Relaxed structures from a DFT study of these cases:
- a Ga dangling bond (backed by three N) with added NH2 near the interface of SiO2 on the polar faces of Al0.25Ga0.75N
- a Ga dangling bond (backed by three N) near the interface of SiO2 on the polar faces of Al0.25Ga0.75N

They can include metastable forms and reference structures, such as a clean host or a free molecule. Learned potentials proposed many of the starting structures, and made any amorphous part.

A periodic cell (Al20Ga59H7N76O73Si33, charge +2), relaxed in r2SCAN:
268
Lattice="11.4786 0 0 -0.4415 11.4701 0 0.8757 -0.6175 24.9292" pbc="T T T"
N 2.306 8.829 0.449
N 8.498 7.172 0.493
N 4.634 11.053 0.586
N 9.409 4.149 0.686
N 6.25 4.891 0.748
N 3.308 5.709 0.718
N 0.167 6.436 0.703
N 5.428 7.928 0.68
N 10.757 9.55 0.85
N 7.788 10.32 0.844
N 1.887 0.404 0.881
N 10.382 1.123 0.933
N 7.23 1.896 0.868
N 1.044 3.386 0.852
N 4.141 2.686 0.951
Ga 10.297 7.701 1.228
Ga 4.102 9.291 1.215
Ga 3.756 0.836 1.304
Ga 11.163 4.69 1.332
Ga 8.042 5.403 1.254
Ga 1.928 7.023 1.261
Ga 7.224 8.51 1.304
Al 1.056 10.052 1.279
Ga 6.8 0.075 1.351
Ga 9.021 2.382 1.398
Ga 2.796 3.967 1.424
Al 5.029 6.174 1.377
Al 9.491 10.843 1.431
Al 0.602 1.648 1.458
Ga 5.919 3.165 1.497
N 8.042 5.442 3.247
N 10.283 7.712 3.214
N 4.122 9.217 3.227
N 1.114 9.969 3.201
N 6.787 0.078 3.307
N 3.745 0.844 3.282
N 0.637 1.635 3.325
N 8.981 2.394 3.349
N 11.179 4.682 3.285
N 5.022 6.212 3.281
N 1.987 7.002 3.252
N 7.17 8.477 3.26
N 9.454 10.784 3.31
N 5.922 3.197 3.414
N 2.825 3.987 3.361
Ga 1.969 0.313 3.859
Ga 10.333 1.111 3.917
Ga 4.136 2.639 3.943
Ga 1.046 3.429 3.935
Ga 9.399 4.199 3.91
Al 6.328 4.967 3.927
Al 3.278 5.74 3.903
Ga 0.18 6.477 3.859
Ga 8.524 7.215 3.89
Al 5.439 7.979 3.872
Al 2.399 8.747 3.879
Ga 10.796 9.492 3.855
Ga 7.674 10.262 3.917
Ga 4.587 11.008 3.921
Ga 7.218 1.86 3.967
N 1.964 0.326 5.806
N 6.332 4.961 5.832
N 3.252 5.747 5.811
N 0.201 6.452 5.838
N 5.437 8.013 5.795
N 2.426 8.723 5.813
N 10.788 9.51 5.812
N 10.328 1.106 5.856
N 7.2 1.824 5.912
N 4.133 2.633 5.889
N 1.011 3.443 5.871
N 9.442 4.207 5.864
N 8.53 7.24 5.854
N 7.641 10.299 5.883
N 4.619 10.996 5.897
Ga 0.64 1.607 6.426
Ga 8.988 2.39 6.445
Ga 2.807 3.951 6.442
Al 11.185 4.7 6.417
Al 1.947 6.968 6.416
Ga 10.314 7.734 6.438
Ga 1.081 10.02 6.437
Ga 9.445 10.775 6.449
Al 6.784 0.071 6.499
Ga 3.718 0.825 6.483
Ga 5.911 3.173 6.499
Ga 8.085 5.457 6.516
Ga 5.02 6.237 6.516
Ga 7.191 8.504 6.513
Al 4.162 9.243 6.457
N 11.162 4.684 8.296
N 1.952 6.929 8.331
N 6.798 0.085 8.409
N 0.687 1.562 8.354
N 8.983 2.382 8.37
N 2.837 3.901 8.383
N 10.284 7.765 8.392
N 4.21 9.213 8.375
N 1.101 10.077 8.401
N 9.471 10.781 8.397
N 3.699 0.861 8.451
N 5.884 3.206 8.465
N 8.037 5.446 8.479
N 5.066 6.231 8.534
N 7.16 8.493 8.5
Ga 10.369 1.133 8.95
Al 4.135 2.65 8.947
Ga 1.02 3.386 8.931
Ga 0.135 6.458 8.912
Ga 2.409 8.737 8.907
Al 1.966 0.354 9.046
Ga 9.418 4.159 9.011
Ga 10.82 9.523 9.036
Ga 4.594 11.016 9.043
Ga 7.229 1.887 9.053
Ga 3.285 5.647 9.062
Ga 8.532 7.237 9.11
Ga 7.713 10.29 9.069
Al 6.327 4.933 9.153
Al 5.445 7.995 9.181
N 10.396 1.238 10.831
N 4.094 2.687 10.804
N 0.914 3.359 10.811
N 0.142 6.51 10.846
N 2.403 8.633 10.83
N 9.415 4.098 10.934
N 1.997 0.355 10.996
N 7.275 1.892 11.008
N 10.886 9.551 11.011
N 7.823 10.33 11.015
N 4.58 10.982 11.046
N 6.32 4.911 11.12
N 3.183 5.625 11.132
N 8.54 7.255 11.065
Al 1.882 6.919 11.197
N 5.378 8.058 11.175
Ga 11.181 4.694 11.446
Ga 3.807 0.932 11.462
Ga 9.647 10.928 11.512
Ga 6.841 0.096 11.618
Al 9.045 2.343 11.593
Ga 5.835 3.061 11.622
Ga 2.648 3.738 11.563
Ga 1.215 10.008 11.583
Al 0.655 1.57 11.733
Ga 8.143 5.41 11.676
Ga 10.339 7.763 11.701
Al 3.959 9.291 11.663
Ga 7.249 8.566 11.768
Ga 4.987 6.194 11.85
O 11.292 0.292 12.981
N 1.839 2.584 13.004
O 5.122 2.024 13.08
O 2.562 9.674 13.07
O 11.447 5.075 13.214
H 10.502 7.899 13.236
O 9.302 1.951 13.271
O 6.896 -0.125 13.385
O 8.762 5.233 13.36
H 1.254 3.242 13.527
O 7.447 8.893 13.55
H 2.412 2.153 13.726
O 5.039 6.038 13.671
Si 10.164 0.851 14.085
Si 10.155 5.216 14.174
Si 7.347 10.343 14.274
O 8.847 10.998 14.453
Si 5.271 2.37 14.678
O 3.531 7.878 14.66
Si 2.926 9.367 14.679
O 6.452 3.499 14.75
O 4.055 10.483 14.858
Si 4.236 6.454 15.011
O 3.787 2.89 15.108
O 10.175 6.543 15.135
O 10.221 3.972 15.19
O 3.013 5.384 15.255
O 10.943 1.479 15.352
O 5.664 1.167 15.674
O 1.244 3.391 15.742
O 6.553 10.3 15.692
O 1.791 9.474 15.805
Si 2.779 3.903 15.877
O 7.832 5.608 15.862
Si 5.132 11.04 15.925
Si 11.173 2.963 15.992
Si 7.192 4.108 16.067
Si 9.014 6.688 16.259
O 5.113 6.603 16.393
O 8.658 8.275 16.437
O 8.206 3.013 16.687
O 10.899 9.697 16.655
O 6.01 4.293 17.164
Si 0.929 9.411 17.189
Si 9.441 9.417 17.308
O 3.129 3.873 17.421
O 4.542 10.669 17.372
O 10.676 2.99 17.537
O 8.568 10.763 17.548
Si 5.661 5.778 17.717
O 9.546 6.219 17.715
O 1.042 7.966 17.949
Si 9.115 2.947 18.04
O 1.416 10.567 18.24
O 7.008 6.301 18.491
O 8.866 1.582 18.84
Si 3.187 4.672 18.809
O 4.484 5.65 18.814
O 9.797 8.911 18.812
Si 5.268 -0.378 18.909
Si 8.414 0.04 18.882
Si 8.517 5.788 18.902
O 6.83 -0.05 18.989
O 8.666 4.174 19.009
O 1.873 5.598 18.958
O 4.465 1.002 19.189
Si 1.401 7.106 19.297
Si 1.619 -0.354 19.767
O 3.322 3.484 19.881
O 4.412 9.832 19.854
O 2.038 1.196 19.99
O 2.64 7.846 20.021
Si 3.502 1.904 20.138
Si 9.875 9.845 20.146
O 11.108 10.887 20.136
O 8.557 10.766 20.204
O 8.972 6.466 20.286
O 11.62 6.924 20.316
Si 3.234 9.16 20.742
O 2.058 10.271 20.833
Si 10.213 7.145 21.07
O 10.002 8.737 21.3
O 4.228 1.906 21.584
O 5.865 -0.19 22.063
O 3.637 8.728 22.267
Si 5.213 1.173 22.599
O 10.134 6.484 22.584
O 6.144 8.64 23.146
O 5.371 4.194 23.213
O 1.579 7.293 23.23
O 11.499 4.259 23.281
O 2.766 4.68 23.347
O 10.201 1.901 23.393
O 6.402 1.975 23.375
O 8.804 4.106 23.371
O 7.41 6.245 23.396
O 1.571 0.882 23.511
O 4.693 6.599 23.523
Ga 6.024 10.376 23.519
O 8.21 -0.558 23.568
O 8.72 8.328 23.574
Si 2.694 8.381 23.56
O 10.348 10.34 23.623
O 4.162 0.558 23.744
Ga 7.047 3.768 23.728
Ga 1.202 5.56 23.669
Si 8.969 6.746 23.68
O 1.953 9.841 23.711
Si 10.225 3.45 23.793
Si 4.211 5.071 23.846
Si 6.16 7.238 23.828
Ga 11.299 0.583 23.871
Si 8.871 9.856 23.998
Si 2.714 -0.082 24.05
H 8.08 1.246 24.772
H 1.948 2.755 24.755
H 11.581 9.027 24.758
H 5.119 2.117 24.867

A periodic cell (Al20Ga59H7N76O73Si33, charge +1, net moment 1 μB), relaxed in r2SCAN:
268
Lattice="11.4786 0 0 -0.4415 11.4701 0 0.8757 -0.6175 24.9292" pbc="T T T"
N 2.328 8.841 0.445
N 8.525 7.18 0.492
N 4.664 11.068 0.572
N 9.441 4.157 0.68
N 6.278 4.899 0.741
N 3.334 5.723 0.716
N 0.194 6.445 0.707
N 5.456 7.946 0.675
N 1.076 3.397 0.848
N 10.787 9.566 0.849
N 7.825 10.339 0.843
N 1.913 0.415 0.878
N 10.414 1.134 0.926
N 7.267 1.909 0.862
N 4.176 2.701 0.95
Ga 8.07 5.408 1.246
Ga 10.328 7.714 1.228
Ga 4.13 9.31 1.202
Ga 6.827 0.09 1.339
Ga 3.786 0.85 1.29
Ga 11.192 4.699 1.333
Ga 1.957 7.035 1.258
Ga 7.256 8.527 1.297
Al 1.085 10.067 1.282
Ga 9.055 2.393 1.402
Ga 2.83 3.979 1.418
Al 5.062 6.184 1.363
Al 9.524 10.861 1.44
Al 0.631 1.66 1.457
Ga 5.955 3.175 1.491
N 8.088 5.454 3.238
N 2.021 7.021 3.249
N 10.322 7.727 3.213
N 4.156 9.233 3.215
N 1.148 9.989 3.202
N 6.825 0.093 3.296
N 3.777 0.855 3.274
N 0.675 1.652 3.322
N 11.219 4.693 3.282
N 5.064 6.227 3.269
N 7.212 8.493 3.25
N 9.496 10.804 3.316
N 9.027 2.408 3.352
N 5.967 3.209 3.406
N 2.864 4.002 3.359
Ga 2.001 0.336 3.862
Ga 10.378 1.131 3.934
Ga 4.182 2.648 3.923
Ga 1.083 3.443 3.932
Ga 9.442 4.215 3.917
Al 6.376 4.98 3.907
Al 3.319 5.761 3.883
Ga 0.213 6.486 3.857
Ga 8.562 7.227 3.884
Al 5.479 7.999 3.85
Al 2.434 8.768 3.87
Ga 10.83 9.506 3.859
Ga 7.711 10.281 3.909
Ga 4.626 11.026 3.906
Ga 7.264 1.873 3.959
N 1.998 0.352 5.815
N 6.395 4.973 5.81
N 3.303 5.778 5.79
N 0.243 6.451 5.839
N 8.578 7.248 5.847
N 5.486 8.038 5.768
N 2.465 8.748 5.805
N 10.832 9.515 5.814
N 10.39 1.123 5.88
N 7.257 1.834 5.902
N 4.191 2.636 5.872
N 1.067 3.457 5.873
N 9.503 4.218 5.872
N 7.686 10.316 5.874
N 4.663 11.012 5.883
Ga 2.872 3.969 6.382
Al 11.244 4.699 6.435
Al 1.98 6.99 6.392
Ga 10.361 7.739 6.441
Al 4.209 9.259 6.435
Ga 1.117 10.045 6.435
Ga 9.49 10.786 6.445
Al 6.83 0.086 6.486
Ga 3.759 0.83 6.467
Ga 0.693 1.639 6.465
Ga 9.039 2.405 6.451
Ga 5.973 3.185 6.47
Ga 8.147 5.466 6.518
Ga 5.09 6.259 6.466
Ga 7.244 8.518 6.495
N 2.967 3.943 8.315
N 11.249 4.654 8.336
N 1.979 6.961 8.303
N 6.832 0.096 8.397
N 3.732 0.866 8.441
N 0.749 1.627 8.438
N 9.035 2.389 8.376
N 5.956 3.216 8.439
N 10.339 7.751 8.393
N 4.255 9.227 8.353
N 1.136 10.115 8.405
N 9.513 10.779 8.39
N 8.113 5.438 8.486
N 5.161 6.26 8.471
N 7.214 8.496 8.475
Ga 10.396 1.135 8.936
Al 4.22 2.645 8.877
Ga 3.374 5.732 8.932
Ga 0.167 6.445 8.933
Ga 2.447 8.772 8.868
Ga 7.28 1.89 9.038
Ga 1.178 3.454 8.976
Ga 9.484 4.149 9.038
Ga 10.856 9.518 9.021
Ga 7.739 10.288 9.036
Ga 4.631 11.029 9.03
Al 2.011 0.377 9.079
Al 6.391 4.944 9.12
Ga 8.578 7.242 9.11
Al 5.505 8.013 9.141
N 4.138 2.673 10.737
N 10.355 1.137 10.818
N 2.431 8.652 10.787
N 0.203 6.415 10.872
N 7.285 1.879 11.004
N 9.472 4.057 10.97
N 3.283 5.731 10.956
N 10.911 9.509 10.99
N 7.79 10.287 10.99
N 4.581 10.992 11.036
N 2.008 0.35 11.08
Ga 2.749 3.898 11.15
N 6.352 4.912 11.1
Al 1.925 6.935 11.103
N 8.582 7.229 11.062
N 5.408 8.06 11.14
Ga 9.586 10.816 11.444
Ga 3.846 0.955 11.519
Ga 6.856 0.077 11.607
Al 9.061 2.299 11.592
Ga 5.867 3.065 11.582
Al 3.991 9.285 11.617
Ga 1.226 9.953 11.59
Ga 11.155 4.663 11.657
Ga 8.191 5.397 11.661
Ga 10.383 7.723 11.736
Ga 7.279 8.534 11.75
Al 0.469 1.256 11.772
Ga 5.039 6.214 11.809
N 0.756 3.06 12.07
N 1.89 3.54 12.872
O 5.036 1.99 13.033
O 11.261 0.178 13.066
O 2.515 9.598 13.067
H 10.549 7.935 13.247
O 9.243 1.844 13.261
O 11.397 5.374 13.332
O 6.859 -0.152 13.376
O 8.709 5.249 13.381
H 2.282 2.828 13.486
H 1.535 4.311 13.457
O 7.395 8.841 13.546
O 4.929 6.034 13.634
Si 10.092 0.772 14.114
Si 10.069 5.305 14.238
Si 7.281 10.287 14.262
O 8.779 10.931 14.503
Si 5.173 2.318 14.644
O 6.331 3.472 14.746
O 3.418 7.824 14.734
Si 2.843 9.321 14.682
O 3.98 10.432 14.845
O 3.663 2.807 15.047
Si 4.155 6.405 15.005
O 10.174 3.975 15.144
O 10.041 6.587 15.234
O 2.955 5.302 15.25
O 10.842 1.449 15.374
O 5.58 1.125 15.64
O 1.168 3.334 15.713
O 6.471 10.252 15.675
O 1.697 9.479 15.794
Si 2.703 3.826 15.881
O 7.71 5.587 15.89
Si 5.058 10.997 15.906
Si 11.083 2.949 15.964
Si 7.088 4.076 16.064
Si 8.863 6.691 16.318
O 5.036 6.535 16.388
O 8.496 8.272 16.506
O 10.799 9.652 16.64
O 8.128 2.997 16.667
O 5.916 4.232 17.177
Si 0.834 9.392 17.176
Si 9.343 9.406 17.317
O 3.056 3.782 17.421
O 4.47 10.651 17.358
O 10.59 3.002 17.515
O 8.493 10.765 17.551
Si 5.564 5.719 17.725
O 9.418 6.21 17.759
O 0.976 7.944 17.927
Si 9.033 2.937 18.027
O 1.306 10.551 18.234
O 6.891 6.249 18.53
O 8.789 1.573 18.831
Si 3.084 4.609 18.802
O 4.375 5.591 18.804
O 9.726 8.913 18.818
Si 5.194 -0.404 18.898
Si 8.338 0.032 18.887
O 1.772 5.547 18.907
Si 8.408 5.757 18.943
O 6.754 -0.071 18.984
O 8.569 4.142 19.017
O 4.391 0.976 19.175
Si 1.331 7.067 19.265
Si 1.549 -0.399 19.78
O 4.331 9.793 19.815
O 3.21 3.438 19.889
O 2.593 7.77 19.987
O 2.003 1.132 20.054
Si 3.46 1.866 20.167
Si 9.803 9.841 20.154
O 8.484 10.761 20.208
O 11.033 10.885 20.154
O 8.887 6.437 20.318
O 11.545 6.904 20.28
Si 3.177 9.092 20.714
O 1.967 10.166 20.807
Si 10.152 7.127 21.062
O 9.936 8.719 21.291
O 4.259 1.912 21.57
O 5.821 -0.215 22.049
O 3.619 8.668 22.222
Si 5.25 1.175 22.596
O 10.123 6.478 22.574
O 6.158 8.652 23.133
O 5.389 4.214 23.212
O 11.51 4.281 23.271
O 2.786 4.71 23.342
O 1.562 7.317 23.251
O 10.237 1.913 23.378
O 6.45 1.955 23.367
O 8.813 4.103 23.377
O 7.422 6.262 23.393
O 1.594 0.887 23.5
O 4.7 6.628 23.538
Ga 6.052 10.395 23.486
O 8.241 -0.554 23.555
O 8.742 8.336 23.591
Si 2.711 8.38 23.554
O 10.377 10.348 23.605
Ga 7.05 3.731 23.717
Ga 1.218 5.572 23.677
Si 8.977 6.751 23.688
O 2.015 9.862 23.691
O 4.18 0.614 23.758
Si 10.243 3.46 23.788
Si 4.238 5.089 23.839
Si 6.175 7.255 23.823
Ga 11.324 0.591 23.871
Si 2.748 -0.06 24.048
Si 8.902 9.868 23.998
H 8.112 1.264 24.765
H 1.981 2.765 24.752
H 11.608 9.044 24.757
H 5.156 2.13 24.866

A periodic cell (Al20Ga59H7N76O73Si33), relaxed in r2SCAN:
268
Lattice="11.4786 0 0 -0.4415 11.4701 0 0.8757 -0.6175 24.9292" pbc="T T T"
N 2.284 8.838 0.449
N 8.479 7.176 0.493
N 4.601 11.066 0.586
N 9.387 4.155 0.693
N 6.224 4.891 0.75
N 3.278 5.715 0.73
N 0.144 6.445 0.71
N 5.406 7.929 0.694
N 10.742 9.564 0.844
N 7.765 10.32 0.841
N 1.87 0.42 0.855
N 10.357 1.131 0.935
N 7.208 1.901 0.87
N 1.018 3.393 0.853
N 4.119 2.692 0.951
Ga 10.278 7.712 1.233
Ga 4.078 9.299 1.216
Ga 6.773 0.081 1.348
Ga 3.728 0.847 1.317
Ga 11.139 4.698 1.343
Ga 8.013 5.405 1.256
Ga 1.904 7.032 1.271
Ga 7.204 8.511 1.31
Al 1.04 10.069 1.277
Ga 8.997 2.39 1.409
Ga 2.772 3.971 1.43
Al 5.004 6.17 1.382
Al 9.468 10.852 1.433
Al 0.58 1.654 1.457
Ga 5.894 3.168 1.501
N 8.02 5.446 3.249
N 10.263 7.719 3.216
N 4.094 9.224 3.227
N 1.091 9.984 3.2
N 6.76 0.085 3.303
N 3.713 0.852 3.292
N 0.616 1.641 3.324
N 11.159 4.687 3.292
N 4.993 6.215 3.286
N 1.96 7.01 3.263
N 7.146 8.481 3.262
N 9.431 10.791 3.309
N 8.96 2.401 3.355
N 5.895 3.203 3.417
N 2.796 3.993 3.367
Ga 1.938 0.325 3.884
Ga 10.312 1.119 3.928
Ga 9.379 4.207 3.927
Al 6.305 4.972 3.928
Al 3.249 5.744 3.914
Ga 0.153 6.48 3.878
Ga 8.504 7.219 3.894
Al 5.411 7.984 3.87
Al 2.37 8.758 3.885
Ga 10.771 9.499 3.861
Ga 7.649 10.271 3.915
Ga 4.56 11.017 3.922
Ga 7.195 1.87 3.971
Ga 4.109 2.651 3.952
Ga 1.02 3.432 3.953
N 1.93 0.333 5.834
N 6.311 4.966 5.829
N 3.222 5.748 5.822
N 5.403 8.018 5.787
N 2.394 8.73 5.817
N 10.767 9.507 5.812
N 10.308 1.106 5.866
N 7.177 1.834 5.91
N 4.102 2.644 5.896
N 0.987 3.439 5.889
N 9.432 4.208 5.876
N 0.178 6.446 5.858
N 8.515 7.24 5.851
N 7.612 10.304 5.876
N 4.586 11.003 5.894
Al 1.92 6.974 6.433
Ga 9.423 10.773 6.447
Al 6.756 0.081 6.486
Ga 3.691 0.838 6.492
Ga 0.605 1.615 6.474
Ga 8.97 2.391 6.457
Ga 5.883 3.179 6.503
Ga 2.774 3.952 6.472
Al 11.172 4.692 6.457
Ga 8.069 5.457 6.518
Ga 4.997 6.239 6.516
Ga 10.296 7.738 6.461
Ga 7.167 8.499 6.497
Al 4.13 9.248 6.457
Ga 1.048 10.022 6.46
N 11.172 4.661 8.343
N 1.93 6.943 8.343
N 6.754 0.096 8.383
N 0.639 1.565 8.42
N 8.967 2.374 8.379
N 2.805 3.907 8.417
N 10.274 7.763 8.412
N 4.169 9.221 8.374
N 1.063 10.079 8.43
N 9.434 10.755 8.385
N 3.666 0.882 8.458
N 5.849 3.213 8.465
N 8.025 5.433 8.471
N 5.046 6.232 8.523
N 7.127 8.468 8.463
Ga 0.113 6.456 8.949
Ga 2.374 8.744 8.935
Al 1.945 0.354 9.049
Ga 10.296 1.089 8.975
Ga 7.2 1.896 9.033
Al 4.106 2.669 8.985
Ga 1.017 3.381 9.034
Ga 9.403 4.155 9.019
Ga 7.655 10.27 9.001
Ga 4.559 11.029 9.029
Al 6.317 4.936 9.148
Ga 3.266 5.667 9.069
Ga 8.51 7.228 9.104
Ga 10.772 9.528 9.085
Al 5.417 7.999 9.156
N 4.071 2.718 10.848
N 10.287 1.1 10.881
N 9.418 4.088 10.932
N 0.148 6.476 10.874
N 2.359 8.661 10.876
N 7.691 10.275 10.916
N 1.975 0.373 10.998
N 7.251 1.897 10.98
N 0.976 3.3 10.975
N 8.536 7.227 11.043
N 4.533 11.006 11.024
N 6.322 4.911 11.101
N 3.195 5.684 11.104
N 5.342 8.071 11.142
N 10.825 9.567 11.088
Al 1.867 6.933 11.227
Ga 6.797 0.097 11.531
Ga 3.789 0.959 11.495
Al 0.529 1.526 11.542
Ga 11.171 4.666 11.5
Al 9.012 2.352 11.564
Ga 5.837 3.068 11.631
Ga 1.177 10.036 11.599
Ga 9.424 10.814 11.554
Ga 2.727 3.857 11.695
Ga 8.159 5.398 11.679
Ga 7.221 8.524 11.679
Al 3.942 9.319 11.669
Ga 5.006 6.21 11.812
Ga 10.321 7.732 11.751
O 5.147 2.001 13.085
O 2.651 9.811 13.096
O 11.727 1.001 13.19
O 6.974 -0.111 13.294
O 9.305 2.126 13.256
O 11.405 5.111 13.256
H 10.552 7.83 13.263
O 8.739 5.273 13.383
O 7.592 8.88 13.436
N 2.255 3.522 13.55
H 1.983 2.538 13.589
H 1.347 4.008 13.559
O 5.153 6.061 13.62
O 9.12 11.027 13.724
Si 10.301 1.09 13.975
Si 7.542 10.367 14.037
Si 10.11 5.226 14.216
O 3.479 7.812 14.489
Si 5.349 2.292 14.698
O 6.513 3.453 14.746
Si 3.05 9.35 14.662
Si 4.256 6.431 14.917
O 4.365 10.237 14.881
O 3.066 5.364 15.104
O 10.192 3.983 15.237
O 10.174 6.542 15.194
O 3.933 2.712 15.302
O 10.613 1.443 15.515
Si 2.719 3.796 15.528
O 5.85 1.057 15.61
O 6.96 10.393 15.554
O 1.169 3.178 15.759
O 1.934 9.484 15.82
O 7.831 5.621 15.892
Si 5.448 10.94 15.861
Si 11.092 2.93 16.056
Si 7.188 4.115 16.069
O 5.126 6.663 16.302
Si 9.021 6.687 16.307
O 8.712 8.286 16.515
O 10.978 9.678 16.659
O 8.166 3.037 16.769
O 5.967 4.328 17.114
O 2.965 4.017 17.151
Si 1.018 9.367 17.174
O 4.953 10.525 17.334
Si 9.528 9.415 17.36
O 10.63 3.045 17.617
Si 5.617 5.819 17.638
O 8.666 10.767 17.64
O 9.512 6.199 17.773
O 1.087 7.907 17.914
Si 9.076 2.98 18.115
O 1.514 10.503 18.239
O 6.948 6.319 18.481
Si 3.15 4.637 18.581
O 4.393 5.698 18.67
O 8.856 1.604 18.914
Si 8.446 5.807 18.936
O 9.918 8.92 18.858
Si 4.978 10.956 18.895
Si 8.51 0.038 18.981
O 1.847 5.52 18.993
O 4.535 0.833 19.079
O 8.594 4.194 19.094
O 6.944 -0.14 19.191
Si 1.393 7.035 19.282
O 3.475 3.397 19.571
Si 1.75 -0.371 19.75
O 4.487 9.672 19.776
O 2.148 1.185 19.917
Si 3.639 1.857 19.98
O 2.589 7.817 20.034
Si 10.012 9.847 20.196
O 11.255 10.867 20.174
O 8.902 6.531 20.304
O 11.58 6.859 20.273
O 8.723 10.8 20.287
Si 3.293 9.096 20.719
O 2.214 10.297 20.821
Si 10.204 7.128 21.066
O 10.101 8.725 21.337
O 4.376 1.937 21.423
O 5.755 -0.253 22.072
O 3.653 8.649 22.248
Si 5.232 1.184 22.551
O 10.108 6.458 22.575
O 5.33 4.171 23.249
O 1.541 7.322 23.248
O 6.142 8.644 23.177
O 6.443 1.934 23.342
O 11.474 4.27 23.295
O 10.174 1.915 23.391
O 8.77 4.112 23.39
O 2.739 4.707 23.351
O 7.389 6.255 23.4
O 1.524 0.882 23.496
O 4.675 6.603 23.546
Si 2.694 8.384 23.547
Ga 5.995 10.388 23.514
O 8.186 -0.561 23.567
O 8.728 8.328 23.56
O 10.322 10.35 23.624
O 4.098 0.707 23.693
Ga 7.008 3.71 23.722
Ga 1.175 5.579 23.678
Si 8.949 6.742 23.676
O 2.011 9.874 23.663
Si 10.196 3.461 23.803
Si 6.141 7.237 23.843
Ga 11.262 0.593 23.881
Si 4.191 5.074 23.855
Si 2.709 -0.039 24.017
Si 8.847 9.855 23.995
H 8.049 1.256 24.772
H 1.923 2.767 24.756
H 11.561 9.036 24.751
H 5.079 2.111 24.866
